DFT results

At the GGA-PBEsol level, V4WRu intermetallic (P4/mmm) shows a ΔHf of -0.2 eV/atom.

At the rev-vdW-DF2 level, InGa5TeSe5 (Cm) shows a ΔHf of -0.5 eV/atom.

At the HSE level, HgInCl (I4/mmm) (remark: doubtful: it includes the strain energy of another functional's geometry) shows a ΔHf of -0.5 eV/atom.

At the GGA-PBEsol level, the titanium cobalt iridium germanide Ti2CoIrGe2 (Pmc2_1) shows a ΔHf of -0.7 eV/atom.

According to GGA-PBEsol, the iridium nickel oxide IrNiO4 (I4_1md) has a ΔHf of -0.9 eV/atom.

At the MACE-MPA-0 (machine-learned potential) level, Rh5Si2Ge (Pbam) shows a ΔHf of -0.7 eV/atom.

At the GGA-PBEsol level, MgLa3AlS7 (P63) shows a ΔHf of -1.9 eV/atom.

According to SOGGA, ordered Mg0.25Cd0.75Te (Cm) (remark: doubtful: it includes the strain energy of another functional's geometry) has a ΔHf of -0.4 eV/atom.